We ran r2SCAN meta-GGA on TiSi3O8 (#12) and found that its mean Ti-site bond distance (CN = 6) is 1.926 Å.
We ran PBE+D3(BJ) on WTiS3Se (#8) and found that its mean Ti-site bond distance (CN = 6) is 2.456 Å.
When Ti3S2Se2Te2 (#12) is calculated with rev-vdW-DF2, the mean Ti-site bond distance (CN = 6) is 2.583 Å.
When Ta2TiCN2 (Pm) is calculated with r2SCAN meta-GGA, the mean Ti-site bond distance (CN = 6) is 2.154 Å.
We ran rev-vdW-DF2 on ZrTi2SnS8 (#3) and found that its mean Ti-site bond distance (CN = 6) is 2.447 Å.
When TiTa2NbN4 (#10) is calculated with DFT (PBEsol), the mean Ti-site bond distance (CN = 6) is 2.142 Å.
When H2CdTiO4 (#6) is calculated with DFT (PBEsol), the mean Ti-site bond distance (CN = 6) is 1.996 Å.
We ran PBE+D3(BJ) on TaTiS2Se2 (C2/m) and found that its mean Ti-site bond distance (CN = 6) is 2.507 Å.
When VTiTe4 (#10) is calculated with rVV10, the mean Ti-site bond distance (CN = 6) is 2.787 Å.
When VTiSSe3 (Pm) is calculated with PBE+D3(BJ), the mean Ti-site bond distance (CN = 6) is 2.505 Å.
When Ti4AlN5 (C2/m) is calculated with DFT (PBE), the mean Ti-site bond distance (CN = 6) is 2.127 Å.
When TiSnS4 (#12) is calculated with rev-vdW-DF2, the mean Ti-site bond distance (CN = 6) is 2.461 Å.
When Ge4TiSnO8 (P2/m) is calculated with DFT (PBEsol), the mean Ti-site bond distance (CN = 6) is 1.981 Å.
When TiW5N6 (#12) is calculated with DFT (PBEsol), the mean Ti-site bond distance (CN = 6) is 2.093 Å.
We ran DFT (PBEsol) on Li3TiAl2O6 (C2/m) and found that its mean Ti-site bond distance (CN = 6) is 2.031 Å.
When TiPtS2Se2 (#10) is calculated with rVV10, the mean Ti-site bond distance (CN = 6) is 2.512 Å.
When LuTiSi2O7 (#15) is calculated with r2SCAN meta-GGA, the mean Ti-site bond distance (CN = 6) is 2.126 Å.
We ran r2SCAN meta-GGA on TiSn2PtSe8 (#12) and found that its mean Ti-site bond distance (CN = 6) is 2.593 Å.
We ran r²SCAN+D3(BJ) on TiCl4 (P2/c) and found that its mean Ti-site bond distance (CN = 6) is 2.366 Å.
We ran rev-vdW-DF2 on TiPtTe4 (#10) and found that its mean Ti-site bond distance (CN = 6) is 2.777 Å.
When WTiO4 (#14) is calculated with DFT (PBE), the mean Ti-site bond distance (CN = 6) is 2.027 Å.
We ran r²SCAN+rVV10 on TiPtS4 (C2/m) and found that its mean Ti-site bond distance (CN = 6) is 2.433 Å.